First-principles data

Calculations on a Co atom (in C12H9Co2O6; bonded to 5 C) of reacted dicobalt hexacarbonyl tert-butylacetylene (split into C12H9Co2O6 (on O and Ru) and H (on Ru)) on O-precovered Ru(0001) (0.25 ML, hcp sites, 2×2) (coverage 0.57 per nm²) with r2SCAN+rVV10 (remark: other products may be lower) yield a length of the shortest cobalt–carbon bond of 1.73 Å, a largest bonded Co–C distance of 2.14 Å and a z − z(top heavy atom of the adsorbate-free surface) of 1.3 Å.
With HSE, we obtain for the P-P pair (PSi–PSi) in zircon-type HfSiO4 (charge -1, spin 1/2, about C1 symmetry, nucleus: O with 1 P at 1.74 Å and 2 Hf at 2.15 to 2.24 Å, 1.74 Å from the atom with the most spin) (remark: this charge is never the stable one) a ¹⁷O A-tensor eigenvalue of smallest magnitude of -65.7 MHz, an intermediate-magnitude principal value of the ¹⁷O hyperfine tensor of -66.2 MHz, a largest-magnitude principal value of the ¹⁷O hyperfine tensor of -96.1 MHz and a core correction A_1c to the ¹⁷O Fermi-contact hyperfine coupling of 6.87 MHz.
With transition-state theory with Eckart tunneling on ωB97M-V//ωB97X-D3(BJ), we obtain for the gas-phase proton-transfer reaction Ga(C2H5)3 + CH3CH2OH → Ga(CH3CH2O)(C2H5)2 + C2H6 (remark: this method missed its lab check on rates) a log10 of the high-pressure-limit rate constant (cm³ molecule⁻¹ s⁻¹) at 100 °C of -19.1, a log10 of the high-pressure-limit rate constant (cm³ molecule⁻¹ s⁻¹) at 200 °C of -18.4, a log10 of the high-pressure-limit rate constant (cm³ molecule⁻¹ s⁻¹) at 300 °C of -17.8 and a log10 of the high-pressure-limit rate constant (cm³ molecule⁻¹ s⁻¹) at 400 °C of -17.4.
With rev-vdW-DF2, we obtain for a pair of parallel-oriented MoSi2N4 septuple layers stacked AbBcBbA BcCaCcB from bottom to top (at +2% biaxial strain, sites lettered from the bottom, anions in capitals) (remark: not checked against measurements) a vertical distance between the nearest atomic planes of adjacent layers of 2.987 Å, an electrostatic potential jump from the vacuum below to the vacuum above of 169.4 mV, a wavenumber of the rigid-layer shear mode of 18.8 cm^-1, an out-of-plane rigid-layer mode frequency of 32.7 cm^-1 and an avg. ESP at upper-layer atoms minus avg. ESP at lower-layer atoms of 165.8 mV.